First-principles data

## Y$_{8}$Ru$_{3}$Pt$_{2}$ in Cmmm, no. 65
DFT-r2SCAN results
states at the Fermi level: 0.52 per eV per atom

## RbIn2Sn2Cl7 in Imm2
r2SCAN+rVV10 shifted to the HSE06 gap results
computed onset above band gap: 0.01 eV
onset of direct absorption at 10 per μm: 2.75 eV
direct absorption at 589 nm: 0.00 per μm
efficiency of an ideal solar cell 0.5 μm thick by direct absorption: 14.9 %

## Ba$_{2}$ReH$_{7}$ in Fmm2, no. 42
DFT-r2SCAN results
electron density of states mass: 1.3 m_e
effective density of conduction states at 300 K: 3.7e+19 per cm³
distance to the next conduction band: 0.16 eV
hole mass: 3.6 m_e
hole density of states mass: 5.4 m_e
effective density of valence states at 300 K: 3.1e+20 per cm³

## (H$_{3}$O)C$_{2}$O$_{2}$Cl$_{2}$F·5H$_{2}$O in P$\bar{1}$, no. 2
r2SCAN+rVV10 results
mean electron effective mass: 7.50 electron masses

## C22H24CdCl2N8O2S2 in P-1
r2SCAN + spin-orbit coupling results
r2SCAN gap with the coupling: 3.44 eV

## BaCaAuN in Cmcm
DFT-r2SCAN results
electrons per atom (filled shells, Ba 5p): 6.0
band centre from the valence band top (filled shells, Ba 5p): -12.84 eV
electrons per atom (filled shells, Au 5d): 9.9
band centre from the valence band top (filled shells, Au 5d): -3.87 eV
electrons per atom (filled shells, N 2p): 4.8
band centre from the valence band top (filled shells, N 2p): -0.80 eV

## BaZn(TeO$_{3}$)Cl$_{2}$ in Pnma, no. 62
DFT-r2SCAN results
volume: 21.1 Å³ per atom

## C$_{20}$H$_{18}$S$_{2}$ in Cmc2$_{1}$, no. 36
r2SCAN+rVV10 results
distance to the next valence band: 0.00 eV

## Rb$_{3}$TeO$_{4}$F in P$\bar{4}$3m, no. 215
DFT-r2SCAN results
mean Bader basin volume (Rb): 28.4 Å³
mean Bader basin volume (Te): 14.0 Å³
mean Bader basin volume (O): 21.0 Å³
mean Bader basin volume (F): 19.8 Å³

## AgBiW2O8 in I-4
r2SCAN shifted to the HSE06 gap results
refractive index at long wavelengths: 2.21
electronic permittivity: 4.89
refractive index at 589 nm: 2.28
birefringence at long wavelengths: 0.071
birefringence at 589 nm: 0.085
Abbe number: 25

## Ba$_{2}$NdAlO$_{5}$ in P2$_{1}$, no. 4
DFT-r2SCAN results
electrons per atom (filled shells, O 2p): 5.2
band centre from the valence band top (filled shells, O 2p): -1.35 eV

## NaLa$_{2}$CoO$_{6}$ in P2$_{1}$/c, no. 14
r2SCAN+U results
electrons per atom (filled shells, La 5d): 1.1
band centre from the valence band top (filled shells, La 5d): -2.24 eV
electrons per atom (filled shells, La 4f): 0.2
band centre from the valence band top (filled shells, La 4f): -1.38 eV
electrons per atom (filled shells, Co 3d): 6.7
band centre from the valence band top (filled shells, Co 3d): -4.61 eV